GGA-PBEsol predicts that a v(Sb)⁰ center (site 3 of 4) in Al₂Ga₅Sb₇ (P1) (28-atom supercell) has a calculated gap between filled and empty levels of 0.000 eV. vdW-DF-cx predicts that Hf₂NiPdTi₂ (Pmn2₁) has a density of states within about 0.4 eV of the Fermi level of 1.066 states/eV per atom. MACE-MPA-0 (machine-learned potential) gives AuInPd₅Sb (Amm2) an energy of formation of -0.38 eV/atom. SCAN predicts that the (112̄0) surface plane of CdCl₆SbTl (P312) (3.4 Å slab) has an electron affinity of 4.36 eV. r²SCAN gives a Nb(Hf) center (13-fold site) in Hf₆RhSn₂ (P6̄2m) (1 out of 18) a lattice constant a of 7.954 Å, a lattice constant c of 3.441 Å, a mean distance from the doped site to its 13 nearest neighbours of 3.190 Å and a change in volume per atom of -0.687 %. HSE12s gives a (10-10) film of Rb2O (about 14 Å thick) an ionization energy of 1.99 eV. r²SCAN predicts that the (110) surface plane of AlAuCaSr (Amm2) (7.8 Å slab) has a density of states within about 0.2 eV of the Fermi level of 0.639 states/eV per atom. r2SCAN+D3(BJ) predicts that the (001) surface plane of CaO₅Se₂ (C2/c) (8.0 Å slab) has an electron affinity of 2.51 eV. r²SCAN predicts that BHf₂N (Cmcm) has a calculated band gap of 0.00 eV. HSE gives a Ge(Ga) center in CGa₆Ti₁₀ (P3̄1m) (1 out of 18) a density of states within about 0.4 eV of the Fermi level of 0.592 states/eV per atom. vdW-DF-C09 predicts that the (001) surface of CrCoP (Pnma) (9.9 Å film) has a density of states within about 0.2 eV of the Fermi level of 0.932 states/eV per atom, a spin polarisation near the Fermi level of 8.97 % and a largest spin moment on one atom of 2.776 μB. r²SCAN predicts that a F(O) center (next to 1 Mg, 2 Sn and 1 Zn) in MgO₈Sn₂Zn₃ (C2/m) (1 out of 16) has a lattice constant a of 10.56 Å, a lattice constant b of 6.290 Å, a lattice constant c of 6.055 Å, a mean distance from the doped site to its 4 nearest neighbours of 2.242 Å and a change in volume per atom of 2.505 %.